DFT results

Compound & Case & Method & Remark & 0/-2 trap level above the valence band edge of amorphous ZrO$_2$ [eV] \\
\hline
an O vacancy with 2 N in place of 2 O beside it near the interface of amorphous ZrO2 on amorphous Al2O3 & 0.1 Å into the amorphous Al2O3 from interface 1 & HSE06 hybrid DFT & one site in one model; the glass itself may hold the carrier; the defect moves or rebonds away from this site; includes a wider rearrangement of the stack; this method missed its lab check & 4.36 \\